DFT results

| compound | space group | system | functional | remark | result |
|---|---|---|---|---|---|
| Mn2CuC | R-3m, #166 | lattice fixed to that of Mn2ZnC | r²SCAN | - | average DOS within approximately ±0.2 eV of the Fermi level 0.370 states/eV per atom; Fermi-surface average of vF 3.632 10⁵ m/s; spin polarization near the Fermi level -55.18 %; maximum local spin moment 2.947 μ_B |
| Zr3NbAl2C2 | P3m1 | - | MS2 | doubtful: it includes the strain energy of another functional's geometry | E_form -0.68 eV atom⁻¹ |
| XeF2 | I4/mmm, #139 | uniaxial strain ∥ [001]: -0.75% | HSE06+D3 | - | electron band mass 1.32 m_0 |
| RhPd3 | Pmmm, #47 | - | GGA-PBEsol | - | density 12.26 g/cm3; mean nearest-neighbour (NN) spacing 2.701 Å; cell parameter a 2.729 Å; b-axis length 3.833 Å; length of lattice vector c 5.465 Å; minimum nearest-neighbour distance for Rh 2.708 Å |
| Ti2CoPt2CuAl2 | P-4m2, #115 | - | r²SCAN | not the ground state | cell parameter a 4.304 Å; length of lattice vector c 6.105 Å; density 9.724 g/cm3; mean nearest-neighbour (NN) spacing 2.636 Å |
| HfZr | P-6m2, #187 | (0001)-plane biaxial strain: +1% | DFT-LDA | - | lowest zone-center optical phonon frequency (negative if imaginary) 76.24 cm-1 |
| ZrSe3 | P21/m | +2.25% shear strain between [010] and [100] | r2SCAN+rVV10 | - | calculated lowest direct band-gap energy E_dir 0.870 eV |
| Cu2InAlO4 | P2/m | at 4.5 GPa | DFT-LDA | - | hole effective mass mh* harmonically averaged over directions 1.045 m_0 |
| Zr8NiRuGa2 | P422 | - | v2-sregTM | doubtful: the average over energy may be far from the value at the Fermi level itself, and can even change the other way | average DOS within approximately ±0.4 eV of the Fermi level 1.220 states/eV per atom |
| MoTiCSi | R3m, #160 | - | PET-MAD-S 1.6 (machine-learned potential) | - | volume 12.9 Å3/atom |
| MgMnSe2 | P-4m2, #115 | 6 GPa | r²SCAN | - | net magnetic moment μ 1.25 μ_B/atom |
| Cd4Pd2GaAl | P-6m2, #187 | - | GGA-PBEsol | - | volume 18.1 Å3/atom |
| Sc2FeAlC | P4/mmm, #123 | 9 GPa | GGA-PBEsol | - | average DOS within approximately ±0.2 eV of the Fermi level 0.521 states/eV per atom |
| AuCd-type MoPt | - | (001)-plane biaxial strain: -1.5% | PET-MAD-S 1.6 (machine-learned potential) | - | volume 14.8 Å3/atom |
| AuMnS2 | P2/c, #13 | - | r²SCAN | doubtful: it relaxed to a cell whose proportions differ from the given one's by over 8% | E_form -0.60 eV atom⁻¹ |
| Zr6NiGe2 | P-62m, #189 | - | GAM | - | E_form -0.51 eV atom⁻¹ |